* methylated a-SiO₂ representing SiOCH, with surface densities of 2.8 nm⁻² for Si-CH₃ and 1.4 nm⁻² for OH, reaction O-H* + RuCp2 → O-Ru(C5H5)* + CpH (RuCp2 = bis(cyclopentadienyl)ruthenium) at a full inhibitor layer of butylphosphonic acid (bound by BuPO3H2 + OH* → PC4H10O3* + H2O; 0.7 per nm²), A = 1.45 nm², P = 10 Pa: transition-state theory on HSE06-D3(BJ)//r2SCAN+rVV10 (remark: not checked against measurements; one patch of a glass that a learned potential made; the slab may have a lower form; with estimated vibrations) common logarithm of the net per-site reaction rate in s⁻¹ at 150 °C, competition from other reactions ignored -26.0, common logarithm of the net per-site reaction rate in s⁻¹ at 250 °C, competition from other reactions ignored -20.2, common logarithm of the net per-site reaction rate in s⁻¹ at 350 °C, competition from other reactions ignored -16.3